DFT results

wurtzite AlN (P63mc), Ga on Al's site next to Li on Al's site, charge 0, spin 1, about Cs symmetry, nucleus: Al with 4 N at 1.87 to 1.92 Å, 1.92 Å from the atom with the most spin by HSE (remark: the isotropic part lacks core polarization) -> isotropic ²⁷Al hyperfine coupling a -11.9 MHz, axial ²⁷Al hyperfine coupling b (A∥ = a + 2b) 0.63 MHz